Calculated properties

## Li5Nd4LuSe2S8 (R-3m)
HSE06 results
remark: 4f levels left out
calculated smallest valence-to-conduction band separation at the same k-point: 3.17 eV
calculated energy gap including spin-orbit interaction: 2.04 eV

## PdCl2 (R-3)
HSE06 results
calculated smallest valence-to-conduction band separation at the same k-point: 2.74 eV